Computed values

1. Nb2TaHf3C6 (010) surface (C2/m), 14.4 Å film: hybrid DFT (HSE06) calculated band gap 0.00 eV
2. CuCo3 (R-3m): MACE-MPA-0 (machine-learned potential) average volume per atom 11.2 Å³/atom
3. CaCoF4 (I41/a), (001) surface, 10.9 Å film: CHGNet 0.3.0 (machine-learned potential) surface energy 0.32 J/m²
4. OsNbSb (F-43m), neutral osmium vacancy defect (Vac_{Os}), 24-atom cell: DFT (r2SCAN) (remark: doubtful: the moment doesn't fit the electron count, so bands are partly filled on this k-mesh) total magnetic moment per cell 0.892 Bohr magnetons, max. atomic spin moment m_s 0.186 Bohr magnetons
5. InScCaO4 (Cmc21): DFT-PBEsol directional harmonic mean hole mass ⟨1/m_h*⟩⁻¹ 4.083 m₀, CaSc2O4–CaIn2O4 mixing energy (Cmcm endmembers as reference) 18.13 meV atom⁻¹
6. CuAg2Ni3O6 (C2/m): CHGNet 0.3.0 (machine-learned potential) average volume per atom 11.7 Å³/atom
7. La6P5S (C2/m): DFT (r2SCAN) formation energy per atom -1.98 eV per atom
8. Heusler Co2MnGa (Fm-3m), Au substituting for Mn, 1 in 8: MACE-MPA-0 (machine-learned potential) substitution energy 1.51 eV
9. MoTiC (R3m), tantalum incorporated on the molybdenum sublattice (Ta_{Mo}) (site 2 of 2), 1 in 8: AM05 average DOS within approximately ±0.4 eV of the Fermi level 0.783 states/eV per atom
10. PtLaSbO6 (11-20) surface (P312), 7.9 Å film: DFT-PBEsol E_vac − E_VBM 5.94 eV
11. Ga3InZn (P1), silver incorporated on the zinc sublattice (Ag_{Zn}), 1 in 5: DFT (r2SCAN) average DOS within approximately ±0.4 eV of the Fermi level 0.321 states/eV per atom
12. VNaO2F2 (P21), titanium incorporated on the vanadium sublattice (Ti_{V}), 1 in 4: DFT (r2SCAN) total magnetic moment per cell 1 Bohr magnetons, max. atomic spin moment m_s 0.790 Bohr magnetons
13. V2NbTaN4 (P-6m2), hafnium incorporated on the tantalum sublattice (Hf_{Ta}), 1 in 4: hybrid DFT (HSE06) average DOS within approximately ±0.4 eV of the Fermi level 0.223 states/eV per atom
14. Al4Pt9Pd3 (Amm2): DFT-PBEsol average DOS within approximately ±0.4 eV of the Fermi level 0.572 states/eV per atom, Pt3Al–Pd3Al mixing energy (P4/mbm endmembers as reference) -6.241 meV atom⁻¹
15. chalcopyrite ZnSnAs2 (I-42d), Mo substituting for Sn, 1 in 8: PBEsol+DMFT largest paramagnetic-state d-shell local moment at long times 1.798 Bohr magnetons, largest instantaneous d-shell moment m_inst 2.361 Bohr magnetons
16. MoWTa2Se8 (P3m1), vanadium incorporated on the tantalum sublattice (site 2 of 2), 1 in 6: rVV10 average DOS within approximately ±0.4 eV of the Fermi level 0.329 states/eV per atom, spin polarisation of the electronic states near the Fermi level -3.61 %, total magnetic moment per cell 2.492 Bohr magnetons, max. atomic spin moment m_s 1.290 Bohr magnetons